First-principles data

Within r2SCAN, Ti5MoIn2 (space group I4/mmm) is found to have a Ti 3d electron count per atom (filled states) of 2.9, an occupied Ti 3d band centre relative to E_F of -1.32 eV, a Mo 4d electron count per atom (filled states) of 5.5, an occupied Mo 4d band centre relative to E_F of -1.70 eV, an In 5s electron count per atom (filled states) of 1.2 and an occupied In 5s band centre relative to E_F of -6.08 eV.
BeCr4CuSe8 (space group F-43m) was studied in r2SCAN + SOC, where its local orbital moment on Cu for spin quantisation along the a axis equals 0.005 Bohr magnetons and its local orbital moment on Cr for spin quantisation along the a axis equals -0.007 Bohr magnetons.